Calculated properties

formula  space group  method  electrons per atom (filled shells, Zn 3d)  band centre from the Fermi level (filled shells, Zn 3d) [eV]
La2RhZn2  No. 12  r2SCAN  9.9  -7.31